Mn4MgS3Se2 (R3m) was studied in r²SCAN (remark: not the ground state), where its elastic constant C44 equals 14.11 GPa, its largest spin moment on one atom equals 4.531 μB, its Poisson's ratio (Hill average) equals 0.372, its longitudinal speed of sound in a polycrystal equals 4.861 km/s, its transverse speed of sound in a polycrystal equals 2.191 km/s and its elastic Debye temperature equals 255.7 K.
Within r²SCAN, Pb2Ru (P4/mmm) is found to have a density of states within about 0.2 eV of the Fermi level of 0.501 states/eV per atom, a mean Fermi velocity of 4.591 10⁵ m/s, a shear modulus (Hill average) of 14.53 GPa, a Young's modulus (Hill average) of 40.45 GPa, an elastic constant C11 of 132.9 GPa and an elastic constant C12 of 55.99 GPa.
Within rSCAN, strontium hafnium sulfide (Cmcm) (remark: doubtful: it includes the strain energy of another functional's geometry) is found to have a formation energy of -2.07 eV/atom.
Within rVV10, C14H10As4 (P-1) is found to have a volume of 12.3 Å³/atom.
Within LAK, PdPb2O3 (Immm) (remark: doubtful: it includes the strain energy of another functional's geometry) is found to have a formation energy of -1.06 eV/atom.
Within GGA-PBEsol, C2Br3N (Cmc21) (at 3 GPa) is found to have a calculated band gap of 2.43 eV.
Within r²SCAN, W3Ta5 (Im-3m) is found to have a calculated band gap of 0.00 eV.
Within GGA-PBEsol, C8H28F10N4O2Ti2 (P21/c) (under 2.5 GPa pressure) (remark: not the ground state; doubtful) is found to have a largest spin moment on one atom of 0.682 μB.
Within GGA-PBEsol, SrCs2Te2O8 (R-3m) is found to have a mean electron effective mass of 0.46 m_e.
Al5Ni2Mn (I4/mmm) was studied in SOGGA, where its net magnetic moment equals 0.29 μB/atom.
Within r2SCANh, HfZrO4 (R-3m) is found to have a calculated band gap of 4.87 eV.
Within PBEsol+DMFT, GaPd2La (P63/mmc) is found to have a largest lasting moment of a d shell in the paramagnet of 0.012 μB, a largest instantaneous moment of a d shell of 0.738 μB and a mass enhancement of the quasiparticles of 1.009.
ThCs2I6 (Fm-3m) was studied in GGA-PBEsol (remark: doubtful), where its hole mass (harmonic mean over directions) equals 0.950 m_e.
Pd5AgCu3 (I-4m2) was studied in vdW-DF2 (remark: doubtful), where its density of states within about 0.2 eV of the Fermi level equals 1.222 states/eV per atom.
Al3B5N5Sb3 (P3m1) was studied in rev-vdW-DF2, where its density of states within about 0.4 eV of the Fermi level equals 0.358 states/eV per atom.
TiTaSi3C5 (Cm) was studied in LDA, where its calculated band gap equals 0.00 eV.
C30H36Br2N2O4 (P-1) (under 1 GPa pressure) was studied in rVV10 (remark: doubtful: the cell isn't fully relaxed; without LO-TO splitting), where its highest zone-center phonon frequency equals 3133 cm-1.
Within MS-B86bl, RuPt9Mg2 (P4/mmm) is found to have a formation energy of -0.40 eV/atom.
C4H9NSe3 (P212121) was studied in LDA, where its calculated band gap equals 1.18 eV.
Within SevenNet-0 (machine-learned potential), MgPbSSe (R3m) (R3m atomic arrangement with 25% mixed pairs) is found to have a volume of 23.7 Å³/atom.
Within GGA-PBEsol, ZrPb2O6 (P-3m1) (remark: doubtful: the gap is so narrow that the bands may be inverted) is found to have a hole mass (harmonic mean over directions) of 2.056 m_e.
Pb3S2Te (P-3m1) (P3m1 atomic arrangement with 17% mixed pairs) was studied in GGA-PBEsol, where its energy relative to the P-3m1 order with 33% unlike pairs equals 0.940 meV/atom.
Within PET-OMat-S (machine-learned potential), CoIrSi4 (P4/mmm) (remark: without LO-TO splitting) is found to have a highest zone-center phonon frequency of 375 cm-1.
calcite-type ferric borate (uniaxial strain ε = +2% along [0001]) was studied in LDA, where its net magnetic moment equals 0.00 μB/atom.